Relaxed structures from a DFT study of the reaction O-H* + V(NEtMe)4 → O-V(NEtMe)3* + HNEtMe (first ligand exchange) on α-cristobalite SiO2(101) with 4.9 single silanols per nm²

They can include metastable forms and reference structures, such as a clean host or a free molecule. Learned potentials proposed many of the starting structures, and made any amorphous part.

A slab (C9H39N3O64Si32V, net moment 1 μB), relaxed in r2SCAN+rVV10 with the first 40 atoms held:
148
Lattice="12.8567 0 0 -2.0524 12.6918 0 0 0 30" pbc="T T F"
H 7.08 2.814 6
H 3.353 5.987 6
H -0.375 9.16 6
H 8.755 12.333 6
H 1.73 0.184 6.474
H 10.859 3.357 6.474
H 7.132 6.53 6.474
H 3.405 9.703 6.474
O 5.86 1.102 7.332
O 2.133 4.275 7.332
O 11.262 7.448 7.332
O 7.535 10.621 7.332
Si 6.589 2.542 7.355
Si 2.862 5.715 7.355
Si -0.866 8.888 7.355
Si 8.264 12.061 7.355
Si 2.254 0.295 7.843
O 9.267 0.518 7.774
Si 11.383 3.467 7.843
O 5.539 3.691 7.774
Si 7.656 6.64 7.843
O 1.812 6.864 7.774
Si 3.929 9.813 7.843
O 10.941 10.037 7.774
O 0 2.816 7.898
O 9.129 5.989 7.898
O 5.402 9.162 7.898
O 1.675 12.335 7.898
Si 5.232 0.017 8.345
O 2.383 1.84 8.29
Si 1.505 3.19 8.345
O 11.512 5.013 8.29
Si 10.634 6.363 8.345
O 7.785 8.186 8.29
Si 6.907 9.536 8.345
O 4.058 11.358 8.29
O 7.806 2.577 8.414
O 4.078 5.75 8.414
O 0.351 8.923 8.414
O 9.481 12.096 8.414
Si 10.775 11.238 8.849
Si 9.107 1.721 8.851
O 10.408 2.677 8.863
Si 5.377 4.892 8.858
O 6.681 5.845 8.864
Si 1.65 8.069 8.858
O 2.957 9.017 8.863
O -0.775 12.188 8.866
O 5.265 0.618 9.841
O 1.538 3.835 9.82
O 10.662 7 9.825
O 6.94 10.16 9.828
O 10.524 10.668 10.339
O 8.924 1.16 10.354
O 5.179 4.335 10.365
O 1.448 7.545 10.375
O 0.1 2.125 11.197
O 9.171 5.338 11.213
Si 4.604 0.357 11.288
Si 0.865 3.553 11.252
Si 9.977 6.743 11.256
O 5.473 8.5 11.252
Si 6.261 9.918 11.266
O 1.745 11.647 11.274
O 3.596 1.587 11.592
O -0.176 4.739 11.592
O 8.968 7.954 11.596
O 5.251 11.136 11.574
Si 9.388 1.376 11.89
Si 5.631 4.528 11.911
Si 1.894 7.734 11.923
Si 11.032 10.846 11.863
O -0.364 10.201 12.027
O 10.864 0.774 12.142
O 7.111 3.937 12.157
O 3.37 7.127 12.153
O 9.497 2.942 12.277
O 5.724 6.09 12.319
O -1.693 12.408 12.27
O 5.755 0.364 12.426
Si 12.419 1.117 12.356
O 2.02 3.568 12.384
Si 8.659 4.317 12.371
O 11.129 6.728 12.392
Si 4.917 7.486 12.395
O 1.979 9.273 12.402
O 7.414 9.925 12.4
Si 1.14 10.667 12.43
Si 3.338 2.694 12.742
Si -0.403 5.864 12.734
O 8.335 0.596 12.828
O 0.859 6.868 12.825
Si 8.735 9.065 12.753
O 9.997 10.073 12.844
Si 5.06 12.231 12.76
O 4.592 3.712 12.85
O -0.186 1.84 13.8
O 8.893 5.038 13.82
O 1.195 11.45 13.828
O 5.108 8.198 13.854
H 0.728 1.804 14.121
O 2.98 1.928 14.137
H 3.223 0.99 14.167
H 9.796 4.987 14.163
O -0.726 5.136 14.158
H 8.668 7.385 14.227
H 6.016 8.246 14.183
O 8.426 8.318 14.168
H 4.743 10.541 14.173
O 4.981 11.476 14.188
H -0.429 4.223 14.255
H -0.488 7.923 14.663
H -1.42 11.828 14.785
H 5.579 1.042 15.014
H -1.066 9.525 15.04
H 1.546 7.158 15.372
C -0.491 8.687 15.449
V 1.093 10.95 15.641
H 2.822 8.314 15.726
N 0.881 9.117 15.695
C -1.571 11.931 15.862
H 0.053 0.234 16.026
C 1.8 8.033 15.981
C 5.736 1.128 16.089
H 10.53 11.189 16.168
H 6.732 0.747 16.315
H 5.706 2.187 16.352
H 10.621 7.909 16.456
H 3.676 0.822 16.616
H 4.592 11.214 16.634
N 2.521 11.64 16.574
N -0.317 11.751 16.565
C -1.197 8.152 16.688
C 4.647 0.381 16.853
H 3.525 9.834 16.931
H 1.779 7.727 17.034
H -0.713 7.246 17.058
C 3.652 10.903 17.099
H -1.184 8.9 17.483
H 4.802 0.514 17.936
C -0.439 11.831 18.011
H 0.191 0.785 18.193
H 1.886 1.285 18.165
H 3.738 11.064 18.183
H -1.169 11.087 18.369
H 0.526 11.561 18.446
C 1.196 0.518 18.52
H 1.202 0.53 19.612

A slab (C9H39N3O64Si32V, net moment 1 μB), relaxed in r2SCAN+rVV10 with the first 40 atoms held:
148
Lattice="12.8567 0 0 -2.0524 12.6918 0 0 0 30" pbc="T T F"
H 7.08 2.814 6
H 3.353 5.987 6
H -0.375 9.16 6
H 8.755 12.333 6
H 1.73 0.184 6.474
H 10.859 3.357 6.474
H 7.132 6.53 6.474
H 3.405 9.703 6.474
O 5.86 1.102 7.332
O 2.133 4.275 7.332
O 11.262 7.448 7.332
O 7.535 10.621 7.332
Si 6.589 2.542 7.355
Si 2.862 5.715 7.355
Si -0.866 8.888 7.355
Si 8.264 12.061 7.355
Si 2.254 0.294 7.843
O 9.266 0.518 7.774
Si 11.383 3.467 7.843
O 5.539 3.691 7.774
Si 7.656 6.64 7.843
O 1.812 6.864 7.774
Si 3.929 9.813 7.843
O 10.942 10.037 7.774
O 0 2.816 7.898
O 9.129 5.989 7.898
O 5.402 9.162 7.898
O 1.675 12.335 7.898
Si 5.232 0.017 8.345
O 2.383 1.84 8.29
Si 1.505 3.19 8.345
O 11.512 5.013 8.29
Si 10.634 6.363 8.345
O 7.785 8.186 8.29
Si 6.907 9.536 8.345
O 4.058 11.358 8.29
O 7.806 2.577 8.414
O 4.078 5.75 8.414
O 0.351 8.923 8.414
O 9.48 12.096 8.414
Si 9.109 1.722 8.85
O 10.408 2.679 8.863
Si 5.375 4.89 8.86
O 6.68 5.845 8.864
Si 1.65 8.064 8.856
O 2.954 9.018 8.864
Si 10.776 11.239 8.85
O -0.773 12.188 8.866
O 5.229 0.628 9.847
O 1.533 3.868 9.8
O 10.669 7.004 9.823
O 6.948 10.162 9.827
O 10.528 10.683 10.346
O 8.945 1.155 10.352
O 5.181 4.323 10.365
O 1.455 7.49 10.355
O 0.156 2.121 11.177
Si 0.882 3.572 11.236
O 9.187 5.339 11.213
O 5.477 8.49 11.23
Si 4.607 0.368 11.321
Si 9.992 6.744 11.257
Si 6.268 9.907 11.259
O 1.768 11.645 11.289
O -0.187 4.733 11.59
O 8.98 7.954 11.596
O 5.264 11.124 11.581
O 3.597 1.568 11.714
Si 9.428 1.378 11.882
Si 5.65 4.512 11.907
Si 1.914 7.677 11.899
Si 11.05 10.855 11.867
O -0.351 10.19 12.011
O 10.908 0.79 12.138
O 7.133 3.918 12.139
O 3.396 7.083 12.138
Si 12.467 1.134 12.35
O 9.525 2.943 12.268
O 2.058 3.63 12.332
O 5.764 6.079 12.296
O 2.009 9.227 12.323
O -1.664 12.41 12.293
O 5.794 0.372 12.426
Si 8.676 4.31 12.363
O 11.143 6.736 12.394
Si 4.94 7.463 12.371
O 7.417 9.914 12.399
Si 1.168 10.611 12.393
Si -0.398 5.857 12.738
Si 8.746 9.066 12.748
O 8.381 0.586 12.817
Si 3.328 2.737 12.806
O 0.876 6.848 12.829
O 10.005 10.079 12.841
Si 5.093 12.236 12.751
O 4.626 3.712 12.872
O -0.13 1.896 13.773
O 8.903 5.023 13.817
O 5.161 8.179 13.827
O 1.288 11.28 13.835
H 0.809 1.967 14.027
O 2.817 2.168 14.226
H -0.447 4.202 14.236
H 9.811 4.979 14.151
O -0.738 5.119 14.153
H 8.71 7.405 14.245
H 6.072 8.162 14.152
O 8.436 8.327 14.169
H 4.993 10.532 14.182
O 4.993 11.496 14.191
H 3.17 1.435 14.815
H 10.402 11.803 15.002
H 3.183 9.789 15.08
H 10.855 9.494 15.25
H 3.402 12.645 15.399
H 0.773 0.302 15.528
V 0.99 11.394 15.634
H 5.256 1.66 15.802
C -1.783 12.071 15.828
N -0.773 11.036 15.99
C 5.011 0.639 16.124
H 2.899 8.389 16.092
H -0.527 8.954 16.075
C 3.059 9.477 16.12
C -1.326 9.694 16.089
N 3.561 0.453 16.188
H 5.182 9.286 16.452
N 1.853 10.112 16.638
H 11.617 0.467 16.918
C 4.326 9.783 16.912
H 4.523 10.855 16.929
H 1.872 1.332 17.039
H 10.958 9.563 17.015
H 5.497 0.461 17.09
C 10.255 12.331 17.088
H 3.351 2.259 17.211
C 2.94 1.241 17.251
H 9.664 11.458 17.368
H 4.252 9.423 17.939
H -1.951 12.587 17.927
H 1.47 8.548 17.991
C 1.462 9.647 17.952
H 0.455 9.992 18.188
C 3.128 0.658 18.648
H 2.133 10.012 18.739
H 0.593 12.374 18.719
H 4.184 0.533 18.893
H 2.685 1.314 19.4

A slab (C9H39N3O64Si32V, net moment 1 μB), relaxed in r2SCAN+rVV10 with the first 40 atoms held:
148
Lattice="12.8567 0 0 -2.0524 12.6918 0 0 0 30" pbc="T T F"
H 7.08 2.814 6
H 3.353 5.987 6
H -0.375 9.16 6
H 8.755 12.333 6
H 1.73 0.184 6.474
H 10.859 3.357 6.474
H 7.132 6.53 6.474
H 3.405 9.703 6.474
O 5.86 1.102 7.332
O 2.133 4.275 7.332
O 11.262 7.448 7.332
O 7.535 10.621 7.332
Si 6.589 2.542 7.355
Si 2.862 5.715 7.355
Si -0.866 8.888 7.355
Si 8.264 12.061 7.355
Si 2.254 0.295 7.843
O 9.267 0.518 7.774
Si 11.383 3.467 7.843
O 5.539 3.691 7.774
Si 7.656 6.64 7.843
O 1.812 6.864 7.774
Si 3.929 9.813 7.843
O 10.941 10.037 7.774
O 0 2.816 7.898
O 9.129 5.989 7.898
O 5.402 9.162 7.898
O 1.675 12.335 7.898
Si 5.232 0.017 8.345
O 2.383 1.84 8.29
Si 1.505 3.19 8.345
O 11.512 5.013 8.29
Si 10.634 6.363 8.345
O 7.785 8.186 8.29
Si 6.907 9.536 8.345
O 4.058 11.358 8.29
O 7.806 2.577 8.414
O 4.078 5.75 8.414
O 0.351 8.923 8.414
O 9.481 12.096 8.414
Si 9.106 1.72 8.847
Si 10.778 11.238 8.848
O 10.406 2.678 8.864
Si 5.374 4.891 8.862
O 6.682 5.841 8.867
Si 1.647 8.073 8.864
O 2.964 9.008 8.861
O -0.777 12.194 8.863
O 5.315 0.641 9.824
O 1.535 3.83 9.824
O 10.624 6.977 9.841
O 6.976 10.135 9.834
O 8.924 1.14 10.344
O 10.545 10.667 10.337
O 5.158 4.35 10.376
O 1.408 7.6 10.392
O 1.796 11.599 11.149
Si 4.61 0.325 11.238
O 0.012 2.192 11.21
Si 0.853 3.576 11.257
O 9.141 5.36 11.303
Si 9.965 6.759 11.295
O 5.506 8.465 11.275
Si 6.296 9.883 11.264
O 3.585 1.548 11.511
O 5.267 11.102 11.519
O -0.12 4.812 11.606
O 8.976 7.985 11.652
Si 9.379 1.356 11.879
Si 5.578 4.497 11.935
Si 1.874 7.798 11.936
Si 11.075 10.89 11.851
O -0.323 10.255 12.027
O 3.342 7.138 12.086
O 10.849 0.763 12.165
O 7.065 3.914 12.173
O -1.664 12.464 12.208
O 9.449 2.921 12.27
O 5.757 0.333 12.395
Si 12.403 1.135 12.353
O 2.003 3.501 12.392
Si 8.612 4.296 12.408
O 5.635 6.044 12.411
O 11.129 6.736 12.414
Si 4.881 7.473 12.402
O 7.419 9.922 12.425
Si 1.181 10.752 12.423
O 1.997 9.323 12.458
Si 3.308 2.594 12.709
Si 5.056 12.187 12.695
O 8.333 0.549 12.814
Si -0.381 5.914 12.764
Si 8.786 9.125 12.795
O 10.023 10.155 12.838
O 4.559 3.624 12.854
O 0.848 6.955 12.871
O 1.277 11.662 13.717
O -0.198 1.809 13.823
H 3.073 0.736 13.909
O 8.781 4.909 13.908
O 5.102 8.163 13.867
H 5.117 9.13 13.875
O 2.974 1.719 14.045
H 0.727 1.772 14.112
O 4.948 11.331 14.076
H -0.428 4.224 14.224
H 9.681 5.134 14.178
O -0.674 5.155 14.178
H 6.487 2.345 14.329
O 8.673 8.478 14.279
H 8.037 7.763 14.38
H 2.053 11.6 14.937
H 5.099 1.498 14.986
H 8.614 2.039 15.187
C 6.047 1.967 15.26
H 3.018 9.453 15.436
V 4.485 11.867 15.739
N 6.93 0.947 15.816
H 5.069 3.81 15.754
H 1.347 9.677 15.916
N 2.522 11.443 15.938
H -0.125 12.085 15.882
C 8.3 1.4 16.018
H 8.983 0.551 16.065
C 2.37 9.986 16.136
C 5.786 3.127 16.211
H 5.287 9.205 16.151
H 6.699 3.687 16.415
H 4.005 0.605 16.688
H 8.395 1.973 16.947
C 0.263 11.986 16.897
C 1.762 12.247 16.923
H 6.807 9.566 16.956
C 5.72 9.666 17.04
H 5.373 2.772 17.159
H 2.633 9.709 17.158
N 5.314 11.058 17.156
H 0.013 10.991 17.265
H 1.813 0.022 17.535
H 5.386 9.092 17.913
H 2.175 12.05 17.919
H 7.721 12.111 17.965
H 7.337 0.023 18.399
C 5.644 11.685 18.429
C 7.132 11.662 18.765
H 7.495 10.647 18.927
H 5.086 11.173 19.228
H 7.31 12.229 19.68
